## amorphous InGaZnO4 of low density (4.75 g/cm³), O atom (neighbours Zn at 1.91 Å (which has 4 O), Zn at 1.96 Å (4 O), In at 2.09 Å (5 O)), defect-free, quenched sample 2, 1 eV broadening, energy scale calibrated to ZnO's measured peak
r2SCAN with a full core hole results
remark: not checked against measurements; a learned potential made the glass
peak cross-section of the O K-edge absorption (1st of 4 peaks): 0.92 Mb
peak cross-section of the O K-edge absorption (2nd of 4 peaks): 0.64 Mb
peak cross-section of the O K-edge absorption (3rd of 4 peaks): 0.58 Mb
peak cross-section of the O K-edge absorption (4th of 4 peaks): 0.43 Mb

## amorphous In-Ga-Zn oxide (In:Ga:Zn = 2:1:2), O atom (neighbours Ga at 1.81 Å (which has 4 O), In at 2.01 Å (4 O), Zn at 2.02 Å (4 O); 1.88 Å from the defect) at an O vacancy (charge +2; the missing O was bonded to 2 In, 1 Ga and 1 Zn; nearest metals Ga at 2.1 Å, Zn at 2.4 Å, In at 2.4 Å, In at 2.6 Å and Ga at 3.2 Å), 1 eV broadening, energy scale calibrated to ZnO's measured peak
r2SCAN with a full core hole results
remark: not checked against measurements; a learned potential made the glass
peak cross-section of the O K-edge absorption (1st of 4 peaks): 1.02 Mb
peak cross-section of the O K-edge absorption (2nd of 4 peaks): 0.71 Mb
peak cross-section of the O K-edge absorption (3rd of 4 peaks): 0.61 Mb
peak cross-section of the O K-edge absorption (4th of 4 peaks): 0.53 Mb

## amorphous In-Ga-Zn oxide (In:Ga:Zn = 10:1:1), O atom (neighbours In at 2.11 Å (which has 6 O), In at 2.12 Å (6 O), In at 2.14 Å (5 O), In at 2.32 Å (6 O); 3.54 Å from the defect) at an O vacancy (charge +2; the missing O was bonded to 3 In; nearest metals In at 1.9 Å, In at 2.2 Å, In at 2.6 Å, In at 3.5 Å and In at 3.7 Å), 1 eV broadening, energy scale calibrated to ZnO's measured peak
r2SCAN with half a core hole results
remark: not checked against measurements; a learned potential made the glass; the structure isn't a minimum in HSE06; includes a lasting rearrangement of the glass
peak cross-section of the O K-edge absorption (1st of 2 peaks): 1.30 Mb
peak cross-section of the O K-edge absorption (2nd of 2 peaks): 1.04 Mb

## amorphous oxide of In and Ga in the atomic ratio 3:1, O atom (neighbours In at 2.07 Å (which has 6 O), In at 2.23 Å (6 O), In at 2.34 Å (6 O), In at 2.60 Å (6 O)), defect-free, melt-quenched sample 2, broadened by 1 eV, energy scale aligned to the experimental peak of ZnO
LAK with a full core hole on r2SCAN geometries results
remark: not checked against measurements; a learned potential made the glass
peak cross-section of the O K-edge absorption (1st of 2 peaks): 0.96 Mb
peak cross-section of the O K-edge absorption (2nd of 2 peaks): 0.79 Mb